Simulation summary

r²SCAN+rVV10 run on chalcopyrite ZnGeP2 (I-42d), Nb substituting for Ge, 1 in 8 finished: energy of substitution = 0.57 eV
HSE06 run on Cu3TeS3F (R3m), substitutional Se impurity at the Te site (SeTe), 1-in-4 replacement finished: energy of substitution = 0.36 eV
PBEsol run on PtTa2Se6, substitutional Mo impurity at the Ta site (MoTa) in a sheet, 1-in-6 replacement finished: energy of substitution = 1.12 eV
PET-MAD-S 1.6 (machine-learned potential) run on Ba2Cu6P3 (P-62m), La substituting for Ba, 1 in 6 finished: energy of substitution = -0.12 eV
r²SCAN+rVV10 run on InGa2Al3Sb6 (Cm), Hg substituting for Ga (site 2 of 2), 1 in 6 (remark: doubtful) finished: energy of substitution = 1.03 eV
r2SCAN run on Sr2MgRhO6 (R-3), Na substituting for Sr, 1 in 6 (remark: not the ground state; doubtful) finished: energy of substitution = 5.00 eV
SOGGA11 run on SrNi2Si2N (I4/mmm), substitutional Ba impurity at the Sr site (BaSr), 1-in-5 replacement (remark: doubtful: it includes the strain energy of another functional's geometry) finished: energy of substitution = 0.18 eV
PBEsol run on In4PAs2Sb (I-4), substitutional Si impurity at the As site (SiAs) (site 2 of 2), 1-in-8 replacement finished: energy of substitution = 1.34 eV
PET-OMat-S (machine-learned potential) run on β-ZnP2 (P21/c), Bi substituting for P (site 1 of 4), 1 in 32 finished: energy of substitution = 1.77 eV
r2SCAN run on ScZr4N4 (I4/m), P substituting for N, 1 in 16 finished: energy of substitution = 2.60 eV
MACE-MPA-0 (machine-learned potential) run on Ca2BiS (R-3m), substitutional P impurity at the S site (PS), 1-in-7 replacement finished: energy of substitution = 1.34 eV
LDA run on CdHg2Te3 (Pmm2), Se substituting for Te (site 2 of 4), 1 in 12 (remark: doubtful: it includes the strain energy of another functional's geometry) finished: energy of substitution = -0.07 eV